Simulation summary

Task: estimate the r2SCAN+rVV10 with HSE06 band edges result for SnS2 on MoO3.
Answer: conduction band step from MoO₃ to SnS₂ 1.47 eV